Calculated properties

Compound; Case; Functional; Remark; Shortest bond from adsorbate O to surface Pd [Å]; Largest change in O-O bond length on adsorption [Å]
O₃ on an otherwise clean Pd(111) surface; adsorbed without dissociation, 0.95/nm²; r2SCAN+rVV10; at best metastable, as a reacted form is lower in r2SCAN+rVV10; 2.00; 0.139